revPBE+D3 run on ZnSnO₂ (space group P4/nmm, no. 129) finished: calculated VBM–CBM gap = 1.31 eV
SCAN run on Ba₂TiSnO₆ (space group P4/mmm, no. 123), -2.4% uniaxial strain along [001] finished: calculated VBM–CBM gap = 3.00 eV
HSE06@PBE run on ordered Ge₀.₅Si₀.₅O₂ (space group Ima2, no. 46), at 6 GPa finished: calculated VBM–CBM gap = 6.03 eV
PBE run on WTeSe, sheet, +0.75% biaxial strain in its plane finished: calculated VBM–CBM gap = 1.22 eV
GW (G0W0 from PBE) run on HfZrSiO₆ (space group P3m1, no. 156) finished: calculated VBM–CBM gap = 3.74 eV
RPBE run on Nb₂WMoS₈ (space group Pmm2, no. 25), +2% biaxial strain in the (010) plane finished: calculated VBM–CBM gap = 0.00 eV
GW (G0W0 from LDA) run on HfSSe (space group P3m1, no. 156) finished: calculated VBM–CBM gap = 1.12 eV
GW (G0W0 from PBE) run on InAlN2 (space group P3m1) finished: calculated VBM–CBM gap = 1.75 eV; vs expt.: Al0.5In0.5N (alloy, wurtzite, P63mc): optical gap = 2.56 eV (film, sputtered on sapphire, degenerate n-type 10^20-10^21 cm-3, Burstein-Moss shifted)
r2SCAN+rVV10 run on ReMoO6 (space group P4/mnc) finished: calculated VBM–CBM gap = 0.00 eV
HSE06@PBE run on cubic MgZrF₆ finished: calculated VBM–CBM gap = 9.47 eV
PBE run on Ag₆InSi (space group P4/mmm, no. 123), +1.5% biaxial strain in the (001) plane, other dimensions held finished: calculated VBM–CBM gap = 0.00 eV
optB88-vdW run on NbMoSe₂Te₂ (space group P3m1, no. 156) finished: calculated VBM–CBM gap = 0.00 eV
PBE+D3(BJ) run on Sb₂Se₂Te (space group R-3m, no. 166), +2% biaxial strain in the (0001) plane (remark: doubtful: the gap is so narrow that the bands may be crossed or inverted) finished: calculated VBM–CBM gap = 0.09 eV
PBE run on ordered In₀.₅Sc₀.₅N (space group P3m1, no. 156), -1% biaxial strain in the (0001) plane finished: calculated VBM–CBM gap = 1.49 eV
vdW-DF-cx run on w-BN, +1.6% biaxial strain in the (11-20) plane finished: calculated VBM–CBM gap = 5.13 eV; vs expt.: unstrained BN (hexagonal, P63/mmc): band gap = 5.97 eV (bulk)
PBE run on Ba2TiTaO6 (space group P4/mmm), +2.25% shear strain between [100] and [001] finished: calculated VBM–CBM gap = 0.00 eV
r2SCAN run on WMoS₃Se, sheet, +1.6% uniaxial strain in its plane, at right angles to a shortest lattice vector finished: calculated VBM–CBM gap = 1.61 eV
PBE+D3 run on CdZn2O3 (space group Cm), +3% uniaxial strain along [100], other dimensions held finished: calculated VBM–CBM gap = 0.32 eV
LDA run on ZrSn₃S₄Se₄ (space group P3m1, no. 156), +2.4% biaxial strain in the (0001) plane, other dimensions held finished: calculated VBM–CBM gap = 0.22 eV
revPBE run on Zn₃InAlO₆ (space group R3m, no. 160) finished: calculated VBM–CBM gap = 0.57 eV
PBE0 run on SnSiSe4 (space group P2) finished: calculated VBM–CBM gap = 2.54 eV
PBE+D3 run on MgO, at 9 GPa finished: calculated VBM–CBM gap = 5.25 eV; vs expt.: MgO (Fm-3m) at ambient pressure: band gap = 7.6 eV
PBE0 run on Ga₆PAs₅ (space group P3m1, no. 156) finished: calculated VBM–CBM gap = 2.25 eV
HSE06@PBE run on MoSeTe, sheet finished: calculated VBM–CBM gap = 1.58 eV